Calculated properties

- MgIrAgIn (No. 215): MACE-MPA-0 (machine-learned potential) isotropic shear modulus μ (Hill approximation) 29.13 GPa, Hill-averaged Young's modulus 80.02 GPa, ω_max(Γ) of the simulation cell 246.4 cm-1, relative energy E_rel (reference: F-43m ordering) -5.721 meV/atom, Poisson's ratio (Hill) 0.373
- TiMoCo3Pt3 (No. 115), ε_biax = -2.25% in the (001) plane, all other strains zero: EAM (force field) elastic strain energy 20.42 meV/atom, mean in-plane normal stress in the tension-positive convention -10.91 GPa
- InGaSe2 (No. 74): PBEsol formation energy -0.41 eV/atom
- Co2CrGaO6 (R3): HSE12s magnetic moment per atom 0.30 μB per atom
- tin diselenide (SnSe2) (No. 166), +3% [11-20] uniaxial strain, lateral dimensions fixed: r2SCAN+D3(BJ) elastic strain energy 7.544 meV/atom, σ (uniaxial, tension positive) 2.943 GPa
- SrPb2Te3 (P-3m1): MN15-L calculated lowest direct bandgap 1.471 eV
- 2H-tungsten diselenide, under +2.25% shear between [1-100] and [11-20]: DD-RSH-CAM photon energy at which the absorption coefficient reaches 10 μm⁻¹ 2.110 eV, reflectivity at 589 nm 38.67 %, refractive index at 589 nm 4.237, 589 nm extinction coefficient 0.457, refractive index at 193 nm 2.289, 193 nm extinction coefficient 2.717 [experiment: unstrained WSe2 (P63/mmc): refractive index = 4.5 (at 589 nm, only one index listed)]
- Ag2GaBSe4 (I-42m): WC (remark: doubtful: it includes the strain energy of another functional's geometry) relative energy E_rel (reference: I-4 ordering) 61.15 meV/atom